Computed values

Compound, Space group, System, Functional, Remark, Relative reduction in κ_ph (300 K) [%], Defect contribution to the thermal resistivity at 300 K [m K/kW]
zinc-blende Ge0.5Si0.5, -, "O on the Ge site (O_Ge), charge state -1, 1 unpaired e⁻, O relaxed off-site like an interstitial next to a vacancy, ordered model, free-carrier scattering excluded, N_d = 1×10²⁰ cm⁻³", PBEsol (partly with r2SCAN force constants) + T-matrix and Boltzmann transport, "the same calculation in r2SCAN missed its lab check on dopants that give free carriers; leaves out scattering by the defect's spin or reorientation; from a small supercell, whose images affect the defect strongly; the real, disordered material conducts heat much less well; rough, as an atom is too loosely held to be harmonic; the force constants are rough", 75, 28
zinc-blende InAs, F-43m, "interstitial B, charge +1, no free-carrier scattering, 1e20 defects/cm³", HSE06 (partly with r2SCAN force constants) + T-matrix and Boltzmann transport, "the same calculation in r2SCAN missed its lab check on dopants that give free carriers; the defect's scattering is probably a little low; from a small supercell, whose images affect the defect strongly", 57, 48
bixbyite indium oxide, Ia-3, "Y on the In site (Y_In), In site with C2 symmetry, charge state +2, free-carrier scattering neglected, defect concentration 1 × 10²⁰ cm⁻³", HSE06 (partly with r2SCAN force constants) + T-matrix and Boltzmann transport, the same calculation in r2SCAN missed its lab check on dopants that give free carriers; the defect's scattering is probably a little low, 13, 12
4H-silicon carbide, -, "Ga on the C site (Ga_C), 4H polytype, C(h) site, neutral charge state, 1 unpaired electron, defect concentration 1×10²⁰ cm⁻³, directionally averaged", PBEsol (partly with r2SCAN force constants) + T-matrix and Boltzmann transport, "the same calculation in r2SCAN missed its lab check; leaves out scattering by the defect's spin or reorientation; rough, as its electronic state depends on the k-points; sensitive to a small gap between the defect's levels", 71, 5.7